Calculated properties

Within binary-encounter-Bethe (BEB) theory on G0W0 levels//ωB97X-D3(BJ), gaseous CHF2OCH3 (name: difluoromethyl methyl ether) (remark: not checked against measurements) is found to have a rate coefficient for ionization by electron impact (Maxwell–Boltzmann distribution, k_BT_e = 2 eV) of 4.5e-17 m³/s, a rate coefficient for ionization by electron impact (Maxwell–Boltzmann distribution, k_BT_e = 3 eV) of 5.9e-16 m³/s, a rate coefficient for ionization by electron impact (Maxwell–Boltzmann distribution, k_BT_e = 5 eV) of 5.7e-15 m³/s and a rate coefficient for ionization by electron impact (Maxwell–Boltzmann distribution, k_BT_e = 10 eV) of 4.1e-14 m³/s.
gaseous Nb(NtBu)H2 (name: (tert-butylimido)dihydridoniobium) was studied in binary-encounter-Bethe (BEB) theory on G0W0 levels//ωB97X-D3(BJ) (remark: not checked against measurements), where its rate coefficient for ionization by electron impact (Maxwell–Boltzmann distribution, k_BT_e = 2 eV) equals 9.1e-16 m³/s, its rate coefficient for ionization by electron impact (Maxwell–Boltzmann distribution, k_BT_e = 3 eV) equals 6.1e-15 m³/s, its rate coefficient for ionization by electron impact (Maxwell–Boltzmann distribution, k_BT_e = 5 eV) equals 3.5e-14 m³/s and its rate coefficient for ionization by electron impact (Maxwell–Boltzmann distribution, k_BT_e = 10 eV) equals 1.6e-13 m³/s.
Within binary-encounter-Bethe (BEB) theory on Hartree-Fock orbitals with an ωB97M-V threshold, gaseous InCl3 (name: indium trichloride) (remark: not checked against measurements) is found to have a rate coefficient for ionization by electron impact (Maxwell–Boltzmann distribution, k_BT_e = 2 eV) of 1.7e-16 m³/s.
gaseous Hf(SiH3)4 (name: tetrakis(silyl)hafnium) was studied in binary-encounter-Bethe (BEB) theory on G0W0 levels//ωB97X-D3(BJ) (remark: not checked against measurements), where its rate coefficient for ionization by electron impact (Maxwell–Boltzmann distribution, k_BT_e = 2 eV) equals 1.1e-15 m³/s, its rate coefficient for ionization by electron impact (Maxwell–Boltzmann distribution, k_BT_e = 3 eV) equals 8e-15 m³/s, its rate coefficient for ionization by electron impact (Maxwell–Boltzmann distribution, k_BT_e = 5 eV) equals 4.7e-14 m³/s and its rate coefficient for ionization by electron impact (Maxwell–Boltzmann distribution, k_BT_e = 10 eV) equals 2.1e-13 m³/s.
Within binary-encounter-Bethe (BEB) theory on G0W0 levels//ωB97X-D3(BJ), gaseous TaCl5(OH2) (name: aquapentachlorotantalum) (remark: not checked against measurements) is found to have a rate coefficient for ionization by electron impact (Maxwell–Boltzmann distribution, k_BT_e = 2 eV) of 4.5e-16 m³/s, a rate coefficient for ionization by electron impact (Maxwell–Boltzmann distribution, k_BT_e = 3 eV) of 4.4e-15 m³/s, a rate coefficient for ionization by electron impact (Maxwell–Boltzmann distribution, k_BT_e = 5 eV) of 3.2e-14 m³/s and a rate coefficient for ionization by electron impact (Maxwell–Boltzmann distribution, k_BT_e = 10 eV) of 1.7e-13 m³/s.
Within binary-encounter-Bethe (BEB) theory on G0W0 levels//ωB97X-D3(BJ), gaseous MoCpBr (name: bromo(cyclopentadienyl)molybdenum) (remark: not checked against measurements) is found to have a rate coefficient for ionization by electron impact (Maxwell–Boltzmann distribution, k_BT_e = 2 eV) of 1.8e-15 m³/s, a rate coefficient for ionization by electron impact (Maxwell–Boltzmann distribution, k_BT_e = 3 eV) of 9.7e-15 m³/s, a rate coefficient for ionization by electron impact (Maxwell–Boltzmann distribution, k_BT_e = 5 eV) of 4.7e-14 m³/s and a rate coefficient for ionization by electron impact (Maxwell–Boltzmann distribution, k_BT_e = 10 eV) of 1.9e-13 m³/s.
Within binary-encounter-Bethe (BEB) theory on G0W0 levels//ωB97X-D3(BJ), gaseous Ir(cod) (name: (1,5-cyclooctadiene)iridium) (remark: not checked against measurements) is found to have a rate coefficient for ionization by electron impact (Maxwell–Boltzmann distribution, k_BT_e = 2 eV) of 2.8e-15 m³/s, a rate coefficient for ionization by electron impact (Maxwell–Boltzmann distribution, k_BT_e = 3 eV) of 1.4e-14 m³/s, a rate coefficient for ionization by electron impact (Maxwell–Boltzmann distribution, k_BT_e = 5 eV) of 6.5e-14 m³/s and a rate coefficient for ionization by electron impact (Maxwell–Boltzmann distribution, k_BT_e = 10 eV) of 2.7e-13 m³/s.
Within binary-encounter-Bethe (BEB) theory on Hartree-Fock orbitals with an ωB97M-V threshold, gaseous TaClBr (name: bromochlorotantalum) (remark: not checked against measurements; a ground state's spin is unsure) is found to have a rate coefficient for ionization by electron impact (Maxwell–Boltzmann distribution, k_BT_e = 2 eV) of 6.5e-16 m³/s, a rate coefficient for ionization by electron impact (Maxwell–Boltzmann distribution, k_BT_e = 3 eV) of 4.2e-15 m³/s and a rate coefficient for ionization by electron impact (Maxwell–Boltzmann distribution, k_BT_e = 5 eV) of 2.3e-14 m³/s.
gaseous CoCp(CO)(OH2) (name: aqua(carbonyl)(cyclopentadienyl)cobalt) was studied in binary-encounter-Bethe (BEB) theory on Hartree-Fock orbitals with an ωB97M-V threshold (remark: not checked against measurements; its ionization threshold is unsure; a ground state's spin is unsure), where its rate coefficient for ionization by electron impact (Maxwell–Boltzmann distribution, k_BT_e = 2 eV) equals 1.3e-15 m³/s, its rate coefficient for ionization by electron impact (Maxwell–Boltzmann distribution, k_BT_e = 3 eV) equals 6.3e-15 m³/s, its rate coefficient for ionization by electron impact (Maxwell–Boltzmann distribution, k_BT_e = 5 eV) equals 2.9e-14 m³/s and its rate coefficient for ionization by electron impact (Maxwell–Boltzmann distribution, k_BT_e = 10 eV) equals 1.3e-13 m³/s.
gaseous AuF3 (name: gold trifluoride) was studied in binary-encounter-Bethe (BEB) theory on G0W0 levels//ωB97X-D3(BJ) (remark: not checked against measurements), where its rate coefficient for ionization by electron impact (Maxwell–Boltzmann distribution, k_BT_e = 2 eV) equals 4.2e-17 m³/s, its rate coefficient for ionization by electron impact (Maxwell–Boltzmann distribution, k_BT_e = 3 eV) equals 6e-16 m³/s, its rate coefficient for ionization by electron impact (Maxwell–Boltzmann distribution, k_BT_e = 5 eV) equals 6e-15 m³/s and its rate coefficient for ionization by electron impact (Maxwell–Boltzmann distribution, k_BT_e = 10 eV) equals 4.3e-14 m³/s.
gaseous Ni(CO)(PF3) (name: carbonyl(trifluorophosphine)nickel) was studied in binary-encounter-Bethe (BEB) theory on G0W0 levels//ωB97X-D3(BJ) (remark: not checked against measurements), where its rate coefficient for ionization by electron impact (Maxwell–Boltzmann distribution, k_BT_e = 2 eV) equals 5.1e-16 m³/s, its rate coefficient for ionization by electron impact (Maxwell–Boltzmann distribution, k_BT_e = 3 eV) equals 3e-15 m³/s, its rate coefficient for ionization by electron impact (Maxwell–Boltzmann distribution, k_BT_e = 5 eV) equals 1.6e-14 m³/s and its rate coefficient for ionization by electron impact (Maxwell–Boltzmann distribution, k_BT_e = 10 eV) equals 7.8e-14 m³/s.
Within binary-encounter-Bethe (BEB) theory on G0W0 levels//ωB97X-D3(BJ), gaseous GaCpMe2 (name: (cyclopentadienyl)dimethylgallium) (remark: not checked against measurements) is found to have a rate coefficient for ionization by electron impact (Maxwell–Boltzmann distribution, k_BT_e = 2 eV) of 9e-16 m³/s, a rate coefficient for ionization by electron impact (Maxwell–Boltzmann distribution, k_BT_e = 3 eV) of 6e-15 m³/s, a rate coefficient for ionization by electron impact (Maxwell–Boltzmann distribution, k_BT_e = 5 eV) of 3.4e-14 m³/s and a rate coefficient for ionization by electron impact (Maxwell–Boltzmann distribution, k_BT_e = 10 eV) of 1.6e-13 m³/s.